Within DFT-PBE, ScCoTe (F-43m) is found to have a lattice constant a of 6.059 Å, a density of 6.913 g/cm³, a mean distance to the nearest neighbour of 2.624 Å and a shortest distance between two atoms of 2.624 Å.
MoHfN$_{2}$ (P$\bar{6}$m2) was studied in DFT-r2SCAN, where its lattice constant a equals 3.619 Å and its lattice constant c equals 4.432 Å.
Mg$_{2}$SiO$_{4}$ (magnesium orthosilicate) (Fd$\bar{3}$m) was studied in DFT-r2SCAN, where its lattice constant a equals 8.052 Å. Measurements on it find a = 8.069 Å (ringwoodite (γ), single crystal, hydrous, 0.74 wt% H2O).
Co$_{7}$Ti$_{4}$Ge$_{6}$ (Im$\bar{3}$m) was studied in DFT-PBEsol, where its lattice constant a equals 7.570 Å.
Substitutional Ge on the P site in BPS$_{4}$ (boron thiophosphate) (I222) (25% Ge-doped) was studied in PBE+D3(BJ), where its lattice constant a equals 5.299 Å, its lattice constant b equals 5.257 Å, its lattice constant c equals 9.119 Å, its mean distance from the doped site to its 4 nearest neighbours equals 2.218 Å and its change in volume per atom equals 0.581 %.
Within DFT-PBEsol, ordered Sn$_{0.5}$Ge$_{0.5}$ (P3m1) is found to have a lattice constant a of 4.316 Å, a lattice constant c of 10.72 Å, a density of 5.514 g/cm³, a mean distance to the nearest neighbour of 2.624 Å and a shortest distance between two atoms other than H of 2.588 Å.
Within DFT (LDA), substitutional C on the As site in ordered AlP$_{0.75}$As$_{0.25}$ (Amm2) (-1.2% (001) epitaxial strain, dopant fraction 1/4) is found to have a lattice constant a of 3.838 Å, a lattice constant b of 7.675 Å, a lattice constant c of 10.78 Å, a mean distance from the doped site to its 4 nearest neighbours of 1.974 Å and a change in volume per atom of -2.800 %.
Suzuki-type VLi$_{6}$Cl$_{8}$ was studied in DFT-r2SCAN, where its lattice constant a equals 10.21 Å, its density equals 2.347 g/cm³, its mean distance to the nearest neighbour equals 2.519 Å and its mean distance from Cl to its 5 nearest neighbours equals 2.543 Å. In experiments on it, a = 10.294 Å (powder, X-ray diffraction) and the density is 2.28 g/cm³ (powder).